DFT results

Si(001) 2x1 (rest of the surface covered with Cl), reaction SiH3CH3(g) → SiH3* + CH3* (dissociative adsorption) at the two atoms of one dimer (bare Si and bare Si), slab area 2.36 nm² per cell
functional: transition-state theory on r2SCAN+rVV10
remark: this method missed its lab check on barriers; a higher saddle may lie on the way
common logarithm of the rate coefficient in s⁻¹ for reaction from the adsorbed state at T = 800 °C: 6.1
common logarithm of the rate coefficient in s⁻¹ for reaction from the adsorbed state at T = 1000 °C: 7.1

H interstitial in amorphous In-Zn-O (In:Zn = 1:2), model 4 (156 atoms/cell)
functional: HSE06 (relaxed in HSE06) + transition-state theory with r2SCAN prefactors
remark: a learned potential made the glass; the activation energy is too high, to judge by measurements
base-10 logarithm of the defect diffusivity in cm²/s at 100 °C in the +1 charge state: -16.8
base-10 logarithm of the defect diffusivity in cm²/s at 200 °C in the +1 charge state: -13.5
base-10 logarithm of the defect diffusivity in cm²/s at 300 °C in the +1 charge state: -11.4
base-10 logarithm of the defect diffusivity in cm²/s at 400 °C in the +1 charge state: -10.0

amorphous In-Ga-Zn oxide (In:Ga:Zn = 3:1:2), mean spectrum of 8 random O atoms, defect-free, quenched sample 4, 1 eV broadening, energy scale calibrated to ZnO's measured peak
functional: LAK with a full core hole on r2SCAN geometries
remark: such values missed their lab check; a learned potential made the glass
photon energy at which the O K-edge absorption cross section first reaches 0.25 Mb: 531.42 eV
spectral centroid Ec of the oxygen K-edge absorption in the range 528 to 548 eV: 538.44 eV
photon energy of the 1st of 2 absorption maxima at the oxygen K edge: 534.5 eV
energy of the 2nd of 2 peaks in the O K-edge XANES: 537.3 eV

free-standing HfO2 slab (parent phase: monoclinic P21/c, orientation: (111), cation layers: 3), uncovered surfaces
functional: one-shot HSE06 on r2SCAN+rVV10 orbitals and geometries
remark: not checked against measurements
surface energy σ (mean of both faces): 1.3 J/m²
energy with respect to the bulk monoclinic (P21/c) phase: 674.3 meV per cation

zinc-blende InP (F-43m), vacancy of In, charge -1, spin 1, about C2v symmetry
functional: DD-PBE0 on HSE06 geometries
remark: a lower, rearranged state exists; the ground state is unsure
total indium spin population: 0.10 electrons
total phosphorus spin population: 1.90 electrons

ZnInGaO4 (R3m, #160), Ge-on-In substitution, ordered host, defect charge +1, defect density 1E20/cm³, carrier scattering of phonons omitted, direction-averaged
functional: PBEsol (partly with r2SCAN force constants) + T-matrix and Boltzmann transport
remark: the same calculation in r2SCAN missed its lab check on dopants that give free carriers; the real, disordered material conducts heat much less well
lattice thermal conductivity at 300 K with defect scattering from the mass difference only: 22.7 W m-1 K-1

Al2O3 (amorphous, F coverage 7.2 nm⁻²), etch step *AlF2 + HCl(g) → *AlF2-Cl + H (on 1 O) (HCl splitting its H-Cl bond), initial bonded neighbors of the site's Al atom: F 1.65 Å, F 1.72 Å, O 1.79 Å, O 1.82 Å, 1.11 nm² slab cell
functional: rev-vdW-DF2//r2SCAN+rVV10
remark: not checked against measurements; one patch of a glass that a learned potential made; one site of one small amorphous model; the surface is metastable, as it has a lower form
E_ads = E(surface + reactant) − E(surface) − E(reactant): -0.64 eV
relative energy of the product (separated reactants = 0): -0.11 eV

O vacancy near the HfO2/SiO2/Si0.75Ge0.25(001) interface (Si0.75Ge0.25 strained to Si), 2.6 Å into the amorphous SiO2 from interface 1, the upper (001) face of Si0.75Ge0.25 against SiO2, total charge +1, reaction: among the atoms of Si-H-Si, a step that breaks Si-H and forms O-H
functional: DFT (r2SCAN)
remark: one path at one site in one model; a more direct path may be much lower; only H's modes are counted, with one too many at the saddle; not checked against measurements
zero-point energy correction to the forward activation energy, with hydrogen: -0.048 eV
forward-barrier shift from zero-point motion with deuterium: -0.034 eV
ZPVE correction to the reverse reaction barrier with H: -0.117 eV
ZPE(transition state) − ZPE(final state) for deuterium: -0.083 eV
ΔZPE of reaction for H: 0.069 eV
ΔE_ZPE (reaction, D): 0.049 eV

one W atom on free-standing monolayer h-BN with a 21.8° tilt boundary of pentagons and heptagons, with N-N bonds
functional: rev-vdW-DF2 on r2SCAN+rVV10 geometries
remark: not checked against measurements; the highest hop lies on one face, not in the crossing; assumes that the spin changes freely
penetration barrier through the sheet from the most stable site: 3.48 eV

Cu (Fm-3m, #225), pair of substitutional Mg and F atoms on the Cu sublattice, cell with 108 lattice sites, actual separation 1.90 Å, nominal site separation 2.53 Å, 4 mutual host neighbours
functional: PBEsol on rescaled r2SCAN geometries
remark: the same calculation in r2SCAN missed its lab check on indium's pairs in Cu and Ag
E_bind (> 0 attractive, < 0 repulsive): 0.701 eV

unpassivated Co(0001) surface, reaction MoO2Cl2 → MoOCl2* + O* (dissociative adsorption), periodic surface cell, 0.84 nm²
functional: r2SCAN+rVV10
remark: other bonds change too
zero-point correction to the activation barrier (from an intermediate): -0.02 eV
ZPE(TS) − ZPE(separated reactants): -0.02 eV
change in the product's energy relative to the separated reactants on including ZPE: -0.01 eV

2H-MoTe2 (P6_3/mmc, #194), P-on-Mo substitution
functional: r2SCAN+rVV10
nearest-neighbour P–Te distance, charge state 0: 2.62 angstrom
magnitude of the P displacement from its lattice site for defect charge 0: 1.05 angstrom
nearest-neighbour P–Te distance, charge state -1: 2.61 angstrom
magnitude of the P displacement from its lattice site for defect charge -1: 1.02 angstrom

amorphous SiBCN with 8% H (modelled as Si28B24N54C8H10), reaction Si-C + NH3 → Si-NH2 + H-C of one molecule with one Si-C bond, at one 1.88 Å bond picked as typical, with the attacked Si bonded to 3 N and 1 C, and the leaving C to 1 B and 3 Si at angles of 77°, 99° and 115° to the bond, before the molecule comes
functional: r2SCAN+rVV10
remark: the glass is a bond-switching model
Bader charge on the attacked Si atom: 3.05 e
Bader charge q(C) of the leaving atom: -2.64 e

bond scission of adsorbed CH3CHC that gives CH2CHC* and H* on ruthenium (10-15)
functional: rev-vdW-DF2
remark: this method missed its lab check
transition-state energy relative to the adsorbed reactant: 0.08 eV

NiPdGe (P4/nmm, #129), r2SCAN-optimized geometry
functional: DFT (r2SCAN)
average Fermi velocity: 6.53 ×10⁵ m/s

β-Si3N4, Sn-on-Si substitution, isotropic average, with 1e20 neutral defects per cm³
functional: PBEsol (partly with r2SCAN force constants) + T-matrix and Boltzmann transport
remark: the same calculation in r2SCAN missed its lab check; may not be converged in the phonon mesh; this method makes the pure crystal's conductivity far too high
lattice thermal conductivity κL at 300 K for a boundary mean free path of 20 nm: 16.0 W m-1 K-1
lattice thermal conductivity κL at 300 K for a boundary mean free path of 100 nm: 27.3 W m-1 K-1
lattice thermal conductivity κL at 300 K for a boundary mean free path of 1000 nm: 39.9 W m-1 K-1